compound; symmetry; system; functional; remark; solute-vacancy binding energy (positive if they attract) [eV]
V₂N (divanadium nitride); P3̄1m; Ta diffusion via vacancies, on V's site, paired with a vacancy of V; optB86b-vdW on r2SCAN geometries; not checked against measurements; 0.21
NbN (niobium nitride); P6̄m2; In diffusion via vacancies, on N's site, paired with a vacancy of N; RPBE on r2SCAN geometries; not checked against measurements; 0.65
TiN (titanium nitride); Fm3̄m; Os diffusion via vacancies, on Ti's site, paired with a vacancy of Ti; RPBE on r2SCAN geometries; not checked against measurements; 0.33
CuAl₂ (copper dialuminide); I4/mcm; Nb diffusion via vacancies, on Al's site, paired with a vacancy of Al; optB86b-vdW on r2SCAN geometries; not checked against measurements; 0.85
W₂C (ditungsten carbide); P3̄1m; Bi diffusion via vacancies, on W's site, paired with a vacancy of W; RPBE on r2SCAN geometries; "not checked against measurements; the host rearranges differently round the pair and the lone vacancy"; 2.16
MoN (molybdenum mononitride); Pnma; Ir diffusion via vacancies, on Mo's site, paired with a vacancy of Mo, axes b < c < a; RPBE on r2SCAN geometries; "not checked against measurements; the perfect host can distort, which makes this less sure"; 0.60
MoP (molybdenum phosphide); P6̄m2; Pd diffusion via vacancies, on P's site, paired with a vacancy of P; PBEsol on r2SCAN geometries; not checked against measurements; 0.03
Nb₄N₃; I4/mmm; Os diffusion via vacancies, on Nb's site, paired with a vacancy of Nb; optB86b-vdW on r2SCAN geometries; not checked against measurements; 0.22
RuSi (ruthenium monosilicide); Pm3̄m; Ni diffusion via vacancies, on Si's site, paired with a vacancy of Si; RPBE on r2SCAN geometries; "not checked against measurements; may not be converged with the cell's size"; -0.11
RhAl; Pm-3m; Sb migration by the vacancy mechanism, on Al's site, paired with a vacancy of Al; r2SCAN meta-GGA; not checked against measurements; 0.72
OsAl; Pm-3m; Na migration by the vacancy mechanism, on Al's site, paired with a vacancy of Al; r2SCAN meta-GGA; "not checked against measurements; a lower, disordered structure isn't counted; in the lowest pair an atom of Os has filled the Al vacancy and left its own site empty"; 0.74
Ni₂Al₃; P3̄m1; Si diffusion via vacancies, on Al's site, paired with a vacancy of Al; optB86b-vdW on r2SCAN geometries; not checked against measurements; 0.13